Computed values

Within PET-MAD (on structures that it relaxed, not DFT), YNiGeSi(131) surface (space group Cmcm) is found to have an E_a(H2(g) dissociative adsorption, MLIP//MLIP) of 0.00 eV and an activation energy for H2* dissociation (ML potential energies and geometries) of 0.26 eV.
Within PET-MAD (on structures that it relaxed, not DFT), ThAl2Si2(100) surface (space group P4/mmm) is found to have an E_a(H2(g) dissociative adsorption, MLIP//MLIP) of 0.00 eV.
Within PET-MAD (on structures that it relaxed, not DFT), Ga2Ti4N3(0001) surface (space group R-3m) is found to have an E_a(H2(g) dissociative adsorption, MLIP//MLIP) of 0.92 eV.
Within PET-MAD (on structures that it relaxed, not DFT), Ti2InN MAX phase(0001) surface is found to have an E_a(H2(g) dissociative adsorption, MLIP//MLIP) of 0.00 eV.
Within PET-MAD (on structures that it relaxed, not DFT), ZrAlSb(001) surface (space group P4/nmm) is found to have an E_a(H2(g) dissociative adsorption, MLIP//MLIP) of 1.48 eV and an activation energy for H2* dissociation (ML potential energies and geometries) of 1.65 eV.
ZrVAs(001) surface (space group I4/mmm) was studied in PET-MAD (on structures that it relaxed, not DFT), where its E_a(H2(g) dissociative adsorption, MLIP//MLIP) equals 0.71 eV and its activation energy for H2* dissociation (ML potential energies and geometries) equals 0.81 eV.
Within PET-MAD (on structures that it relaxed, not DFT), LaAlSi2(0001) surface (space group P-3m1) is found to have an E_a(H2(g) dissociative adsorption, MLIP//MLIP) of 0.67 eV and an activation energy for H2* dissociation (ML potential energies and geometries) of 0.74 eV.
YZrSb(001) surface (space group I4/mmm) was studied in PET-MAD (on structures that it relaxed, not DFT), where its E_a(H2(g) dissociative adsorption, MLIP//MLIP) equals 0.76 eV.
Within PET-MAD (on structures that it relaxed, not DFT), the (111) surface of fluorite-type PtGa2 (space group Fm-3m) is found to have an E_a(H2(g) dissociative adsorption, MLIP//MLIP) of 0.73 eV.
YPd2Ge2(103) surface (space group I4/mmm) was studied in PET-MAD, on structures that it relaxed and DFT didn't (remark: on (103), nearest to Ge), where its E_a(H2(g) dissociative adsorption, MLIP//MLIP) equals 0.51 eV, its activation energy for H2* dissociation (ML potential energies and geometries) equals 0.69 eV, its E_TS for H2 dissociation (relaxed and evaluated with an ML potential) equals 0.51 eV and its H2 dissociation final-state energy E_FS (adjacent fragments, ML potential energies and geometries) equals 0.23 eV.